We ran r²SCAN on AlLa3 [Pm-3m] and found that its cell volume per atom is 31.0 Å³ per atom. We ran r²SCAN on Pt4Ho3 [R-3] and found that its imaginary dielectric function ε_2 (interband only) at 3 eV is 13 and its imaginary dielectric function ε_2 (interband only) at 5 eV is 7.4. When Mn2YGeSi [I4mm] is calculated with r²SCAN, the C11 is 175 GPa, the C12 is 42.1 GPa, the C13 is 54.1 GPa, the C33 is 164 GPa, the C44 is 62.2 GPa and the C66 is 54.1 GPa. We ran HSE on Ca2Al2SiO7 [P-421m] and found that its calculated band gap is 6.09 eV. Measurements on it find an optical gap of 5.74 eV (tetragonal, powder, host absorption edge, undoped, diffuse reflectance).